{"compound": "SiCl3F(ads) on Si-terminated WSi2(112), tetragonal phase", "method": "detailed balance with unit sticking on r2SCAN+rVV10//rev-vdW-DF2", "remark": "the same calculation in rev-vdW-DF2 missed its lab check on binding energies", "base-10 logarithm of the desorption rate constant in s⁻¹ at 200 °C": 12.3, "base-10 logarithm of the desorption rate constant in s⁻¹ at 300 °C": 12.9, "base-10 logarithm of the desorption rate constant in s⁻¹ at 400 °C": 13.2}
{"compound": "MoO3(ads) on Mo(110)", "method": "detailed balance with unit sticking on optB88-vdW//rev-vdW-DF2", "remark": "the same calculation in rev-vdW-DF2 missed its lab check on binding energies; some starts fell apart, so it may be short-lived", "base-10 logarithm of the desorption rate constant in s⁻¹ at 200 °C": -47.3, "base-10 logarithm of the desorption rate constant in s⁻¹ at 300 °C": -35.9, "base-10 logarithm of the desorption rate constant in s⁻¹ at 400 °C": -28.0}
{"compound": "H2(ads) on Si-terminated MoSi2(112), tetragonal phase", "method": "detailed balance with unit sticking on optB88-vdW//rev-vdW-DF2", "remark": "the same calculation in rev-vdW-DF2 missed its lab check on binding energies", "base-10 logarithm of the desorption rate constant in s⁻¹ at 200 °C": 11.3, "base-10 logarithm of the desorption rate constant in s⁻¹ at 300 °C": 11.3, "base-10 logarithm of the desorption rate constant in s⁻¹ at 400 °C": 11.3}
{"compound": "SiH3OC(CF3)(CHC(CF3)(O)) adsorbed on Rh(211)", "method": "detailed balance with unit sticking on optB88-vdW//rev-vdW-DF2", "remark": "the same calculation in rev-vdW-DF2 missed its lab check on binding energies; some starts fell apart, so it may be short-lived", "base-10 logarithm of the desorption rate constant in s⁻¹ at 200 °C": -7.4, "base-10 logarithm of the desorption rate constant in s⁻¹ at 300 °C": -2.8, "base-10 logarithm of the desorption rate constant in s⁻¹ at 400 °C": 0.4}
{"compound": "Co(CO)3(NO) adsorbed on Si-terminated CoSi2(111)", "method": "detailed balance with unit sticking on optB88-vdW//rev-vdW-DF2", "remark": "the same calculation in rev-vdW-DF2 missed its lab check on binding energies", "base-10 logarithm of the desorption rate constant in s⁻¹ at 200 °C": 11.9, "base-10 logarithm of the desorption rate constant in s⁻¹ at 300 °C": 12.6, "base-10 logarithm of the desorption rate constant in s⁻¹ at 400 °C": 13.1}
{"compound": "AlH2Cp adsorbed on Al-terminated RuAl(100)", "method": "detailed balance with unit sticking on r2SCAN+rVV10//rev-vdW-DF2", "remark": "the same calculation in rev-vdW-DF2 missed its lab check on binding energies", "base-10 logarithm of the desorption rate constant in s⁻¹ at 200 °C": -9.7, "base-10 logarithm of the desorption rate constant in s⁻¹ at 300 °C": -4.8, "base-10 logarithm of the desorption rate constant in s⁻¹ at 400 °C": -1.5}
{"compound": "SiCl2/NiSi(111) with mixed Ni/Si termination", "method": "detailed balance with unit sticking on rev-vdW-DF2", "remark": "this method missed its lab check on binding energies", "base-10 logarithm of the desorption rate constant in s⁻¹ at 200 °C": -7.6, "base-10 logarithm of the desorption rate constant in s⁻¹ at 300 °C": -3.3, "base-10 logarithm of the desorption rate constant in s⁻¹ at 400 °C": -0.4}
{"compound": "SiH3Br on Si-terminated Mo3Si(110)", "method": "detailed balance with unit sticking on rev-vdW-DF2", "remark": "this method missed its lab check on binding energies; some starts fell apart, so it may be short-lived", "base-10 logarithm of the desorption rate constant in s⁻¹ at 200 °C": -0.1, "base-10 logarithm of the desorption rate constant in s⁻¹ at 300 °C": 2.8, "base-10 logarithm of the desorption rate constant in s⁻¹ at 400 °C": 4.9}
{"compound": "CH3NH2 on Si-terminated NiSi2(111)", "method": "detailed balance with unit sticking on RPBE//rev-vdW-DF2", "remark": "the same calculation in rev-vdW-DF2 missed its lab check on binding energies", "base-10 logarithm of the desorption rate constant in s⁻¹ at 200 °C": 12.2, "base-10 logarithm of the desorption rate constant in s⁻¹ at 300 °C": 12.9, "base-10 logarithm of the desorption rate constant in s⁻¹ at 400 °C": 13.4}
{"compound": "CH3CH2CH2CH3 adsorbed on Si/Ti-terminated C54-TiSi2(131) (axes a < b < c)", "method": "detailed balance with unit sticking on r2SCAN+rVV10//rev-vdW-DF2", "remark": "the same calculation in rev-vdW-DF2 missed its lab check on binding energies", "base-10 logarithm of the desorption rate constant in s⁻¹ at 200 °C": 8.3, "base-10 logarithm of the desorption rate constant in s⁻¹ at 300 °C": 9.7, "base-10 logarithm of the desorption rate constant in s⁻¹ at 400 °C": 10.7}
{"compound": "AlBrCl2 adsorbate on Al-terminated γ-TiAl (110)", "method": "detailed balance with unit sticking on optB88-vdW//rev-vdW-DF2", "remark": "the same calculation in rev-vdW-DF2 missed its lab check on binding energies", "base-10 logarithm of the desorption rate constant in s⁻¹ at 200 °C": -3.9, "base-10 logarithm of the desorption rate constant in s⁻¹ at 300 °C": -0.3, "base-10 logarithm of the desorption rate constant in s⁻¹ at 400 °C": 2.2}
{"compound": "CH2CHCHO adsorbed on Ru(0001)", "method": "detailed balance with unit sticking on rev-vdW-DF2", "remark": "this method missed its lab check on binding energies", "base-10 logarithm of the desorption rate constant in s⁻¹ at 200 °C": -7.6, "base-10 logarithm of the desorption rate constant in s⁻¹ at 300 °C": -3.1, "base-10 logarithm of the desorption rate constant in s⁻¹ at 400 °C": 0.0}
{"compound": "SiF3N(CH3)2/CoSi(100) with mixed Co/Si termination", "method": "detailed balance with unit sticking on rev-vdW-DF2", "remark": "this method missed its lab check on binding energies", "base-10 logarithm of the desorption rate constant in s⁻¹ at 200 °C": 9.5, "base-10 logarithm of the desorption rate constant in s⁻¹ at 300 °C": 11.0, "base-10 logarithm of the desorption rate constant in s⁻¹ at 400 °C": 12.0}
{"compound": "CH2NH adsorbed on Co(0001)", "method": "detailed balance with unit sticking on r2SCAN+rVV10//rev-vdW-DF2", "remark": "the same calculation in rev-vdW-DF2 missed its lab check on binding energies", "base-10 logarithm of the desorption rate constant in s⁻¹ at 200 °C": -0.2, "base-10 logarithm of the desorption rate constant in s⁻¹ at 300 °C": 2.9, "base-10 logarithm of the desorption rate constant in s⁻¹ at 400 °C": 5.0}
{"compound": "N2O adsorbed on Ir(111)", "method": "detailed balance with unit sticking on rev-vdW-DF2", "remark": "this method missed its lab check on binding energies", "base-10 logarithm of the desorption rate constant in s⁻¹ at 200 °C": 10.4, "base-10 logarithm of the desorption rate constant in s⁻¹ at 300 °C": 11.4, "base-10 logarithm of the desorption rate constant in s⁻¹ at 400 °C": 12.1}
{"compound": "Rh(acac)(CO)2 adsorbed on Si-terminated MnP-type RhSi(011) (axes b < a < c)", "system": "acac: acetylacetonate", "method": "detailed balance with unit sticking on r2SCAN+rVV10//rev-vdW-DF2", "remark": "the same calculation in rev-vdW-DF2 missed its lab check on binding energies", "base-10 logarithm of the desorption rate constant in s⁻¹ at 200 °C": -16.2, "base-10 logarithm of the desorption rate constant in s⁻¹ at 300 °C": -10.2, "base-10 logarithm of the desorption rate constant in s⁻¹ at 400 °C": -6.0}
{"compound": "cyclopentadiene adsorbed on Al/Rh-terminated RhAl(110)", "method": "detailed balance with unit sticking on optB88-vdW//rev-vdW-DF2", "remark": "the same calculation in rev-vdW-DF2 missed its lab check on binding energies", "base-10 logarithm of the desorption rate constant in s⁻¹ at 200 °C": 2.7, "base-10 logarithm of the desorption rate constant in s⁻¹ at 300 °C": 5.4, "base-10 logarithm of the desorption rate constant in s⁻¹ at 400 °C": 7.2}
{"compound": "SiCl3OCH3 adsorbed on Si-terminated TaSi2(10-12)", "method": "detailed balance with unit sticking on r2SCAN+rVV10//rev-vdW-DF2", "remark": "the same calculation in rev-vdW-DF2 missed its lab check on binding energies", "base-10 logarithm of the desorption rate constant in s⁻¹ at 200 °C": 12.0, "base-10 logarithm of the desorption rate constant in s⁻¹ at 300 °C": 12.8, "base-10 logarithm of the desorption rate constant in s⁻¹ at 400 °C": 13.3}
{"compound": "HI adsorbed on Si-terminated ZrSi2(021) (axes c < a < b)", "method": "detailed balance with unit sticking on r2SCAN+rVV10//rev-vdW-DF2", "remark": "the same calculation in rev-vdW-DF2 missed its lab check on binding energies", "base-10 logarithm of the desorption rate constant in s⁻¹ at 200 °C": 10.3, "base-10 logarithm of the desorption rate constant in s⁻¹ at 300 °C": 11.1, "base-10 logarithm of the desorption rate constant in s⁻¹ at 400 °C": 11.6}
{"compound": "AlBrI2 on Al-terminated Al3Ta(110)", "method": "detailed balance with unit sticking on optB88-vdW//rev-vdW-DF2", "remark": "the same calculation in rev-vdW-DF2 missed its lab check on binding energies", "base-10 logarithm of the desorption rate constant in s⁻¹ at 200 °C": -8.8, "base-10 logarithm of the desorption rate constant in s⁻¹ at 300 °C": -4.3, "base-10 logarithm of the desorption rate constant in s⁻¹ at 400 °C": -1.1}
{"compound": "HI adsorbed on Sc/Si-terminated ScSi(010) (axes c < a < b)", "method": "detailed balance with unit sticking on RPBE//rev-vdW-DF2", "remark": "the same calculation in rev-vdW-DF2 missed its lab check on binding energies", "base-10 logarithm of the desorption rate constant in s⁻¹ at 200 °C": 12.7, "base-10 logarithm of the desorption rate constant in s⁻¹ at 300 °C": 13.0, "base-10 logarithm of the desorption rate constant in s⁻¹ at 400 °C": 13.2}